Computed values

A neutral Ca vacancy (V_Ca) (8-fold site) in rhombohedral Ca₄Ag₃Ge in R3̄m (32-atom cell) was studied in r2SCAN, where its mean outward relaxation of the nearest neighbours around the defect equals -0.542 Å and its maximum host-atom displacement equals 2.460 Å. A thin (112̄0)-oriented layer of Y₂CuAs₂ (about 8 Å thick (on the ordered crystal's own axes), with Ag for the outermost Cu) was studied in N12, where its work function Φ equals 3.38 eV.